Ga2Au2ZrMg2 (R-3m, no. 166) | SCAN+rVV10 | E_f -0.69 eV per atom